First-principles data

hexagonal Laves phase ScRu₂
functional: r²SCAN
average Bader volume of Sc: 10.7 Å3
average Bader volume of Ru: 18.8 Å3

GaAm₃O₆ in No. 36
functional: r²SCAN
hole effective mass along the a axis: 2.2 m0
hole mass along the b-axis: 4.0 m0
c-axis hole effective mass: 6.4 m0

Ba₂ScInTe₅ in No. 36
functional: HSE06
theoretical minimum direct energy gap: 1.50 eV
theoretical band gap including spin-orbit coupling: 1.23 eV
theoretical direct gap E_g,dir with spin-orbit coupling included: 1.23 eV

C₁₆H₁₂BrNO₅S in No. 2
functional: r2SCAN+rVV10
E_f: -0.23 eV/atom

Rh₇Al in No. 225
functional: r²SCAN
EFG tensor eigenvalue V_zz for Al: 0.00 ×10²¹ V/m²

Na3Al(SO4)3 in R-3
functional: r²SCAN
atomic volume: 11.9 Å³ per atom

Y2Cu7Al12 in P-3
functional: r²SCAN
imaginary part of the interband dielectric function at 0.5 eV: 88
imaginary part of the interband dielectric function at 0.75 eV: 57
imaginary part of the interband dielectric function at 1 eV: 45
imaginary part of the interband dielectric function at 1.25 eV: 46
imaginary part of the interband dielectric function at 1.5 eV: 39
imaginary part of the interband dielectric function at 2 eV: 30

ordered Sr₀.₅Ca₀.₅B₆ in No. 123
functional: r²SCAN
atomic volume: 10.3 Å³ per atom